First-principles data

Ir0.25Ni0.75Ge in Pnma, random-alloy phase / r2SCAN / E_form -0.30 eV per atom